| crystal | symmetry | theory | F 2p PDOS per atom integrated over occupied states | centroid of the occupied F 2p PDOS (E$_{VBM}$ = 0) [eV] |
|---|---|---|---|---|
| NaBeF$_3$ (sodium trifluoroberyllate) | C2/c | r²SCAN | 5.7 | -1.66 |